## trigonal AlAs₃Ga₂In₃Sb₃ [P31m]
r²SCAN results
elastic Debye temperature: 259.5 K

## orthorhombic MgSe₂Te₂Zn₃ [Cmm2]
PBEsol results
elastic Debye temperature: 231.9 K

## hexagonal AuHgSc [P6₃/mmc]
MACE-MPA-0 (machine-learned potential) results
elastic Debye temperature: 191.8 K

## monoclinic As₄Ga₆NP [Pm]
MACE-MPA-0 (machine-learned potential) results
elastic Debye temperature: 312.4 K